Simulation summary

r2SCAN gives rhenium replacing aluminum in wurtzite AlN [P6_3mc, #186] (net spin 1 μB at charge +1 and 0 μB at charge 0) (remark: such values missed their lab check) an emission width at 0 K (electron capture at charge +1) of 0.45 eV and an emission width at 0 K (hole capture at charge 0) of 0.47 eV.